First-principles data

## RuGaF6 (space group R-3)
DFT (LDA) results
maximum atom-resolved spin moment: 0.805 μ_B

## LiNbO3-type TiNiO₃
PBEsol+SOC results
remark: not the ground state
maximum atom-resolved spin moment: 1.495 μ_B
maximum absolute local orbital moment: 0.124 μ_B
experimental value: TiNiO3 (trigonal, R-3): ordered moment = 2.2 μB (for Ni, 4.2 K)

## MnBr₂ (space group C2/m)
TPSSh results
maximum atom-resolved spin moment: 4.518 μ_B
experimental value: MnBr2 (CdI2 type, P-3m1): ordered moment = 5 μB (for Mn)

## BiV₂F₉ (space group P321)
DFT-r2SCAN results
maximum atom-resolved spin moment: 1.867 μ_B

## CoPtPd2 (space group I-4m2), on the lattice of CoPtNi2
DFT-HSE06 results
maximum atom-resolved spin moment: 2.271 μ_B

## W2MoVTe8 (space group P3m1)
MS0 results
maximum atom-resolved spin moment: 1.150 μ_B

## K₂MnF₄ (space group Fmmm)
DFT-PBEsol results
maximum atom-resolved spin moment: 4.377 μ_B
experimental value: K2MnF4 (phase not stated): ordered moment = 4.54 μB (for Mn, 4.2 K, neutron diffraction)

## VSn₃Se₈ (space group P3̄m1)
HSE06+D3(BJ) results
maximum atom-resolved spin moment: 1.465 μ_B

## LaCo₂Ga (space group P6₃/mmc)
PBEsol+SOC results
maximum atom-resolved spin moment: 0.731 μ_B
maximum absolute local orbital moment: 0.040 μ_B

## Nb₂RuIrO₈ (space group Imm2), biaxial ε∥ = +1.5%, (001) plane
DFT-HSE06 results
maximum atom-resolved spin moment: 0.813 μ_B

## GdWO₄ (space group Cmmm)
TASK results
maximum atom-resolved spin moment: 6.744 μ_B

## Rb₃MnO₄ (space group I4̄2m)
mBEEF results
maximum atom-resolved spin moment: 1.686 μ_B

## MgVF₆ (space group C2/m), biaxial ε∥ = -2%, (100) plane
DFT-HSE06 results
maximum atom-resolved spin moment: 0.822 μ_B
energy relative to the unstrained structure: 2.901 meV per atom
mean biaxial stress (tension positive): -1.611 GPa

## Ag₃CrF₇ (space group Cm), with the lattice vectors of Ag₃TiF₇
DFT-HSE06 results
maximum atom-resolved spin moment: 1.796 μ_B

## rhodochrosite (MnCO₃), +2% uniaxial deformation along [0001]
LDA+U results
maximum atom-resolved spin moment: 4.508 μ_B
experimental value: unstrained MnCO3 (calcite, R-3c): ordered moment = 5 μB (for Mn)

## FeAg₂CuO₄ (space group P2/m)
DFT-HSE06 results
remark: doubtful
maximum atom-resolved spin moment: 2.039 μ_B

## BiMnF₆ (space group R3̄), with the lattice vectors of BiRuF₆
DFT-HSE06 results
maximum atom-resolved spin moment: 3.755 μ_B

## Ag₂MnSiSSe₃ (space group Cm)
DFT (LDA) results
maximum atom-resolved spin moment: 4.430 μ_B

## CsTmO2 (space group R-3m)
DFT-r2SCAN results
maximum atom-resolved spin moment: 1.894 μ_B

## NiRhF6 (space group P-31c)
DFT-r2SCAN results
maximum atom-resolved spin moment: 1.789 μ_B

## TiMoTaO₆ (space group P3̄1c), +1.5% uniaxial deformation along [112̄0]
DFT-HSE06 results
maximum atom-resolved spin moment: 2.512 μ_B

## NdPd₂Pb₂ (space group I4/mmm)
PBEsol+SOC results
remark: not the ground state
maximum atom-resolved spin moment: 3.202 μ_B

## Ba₂NiO₄ (space group Fd3̄m)
DFT-HSE06 results
maximum atom-resolved spin moment: 2.048 μ_B

## GdAgSe₂ (space group I4₁md), P = 1.5 GPa
DFT-r2SCAN results
maximum atom-resolved spin moment: 6.753 μ_B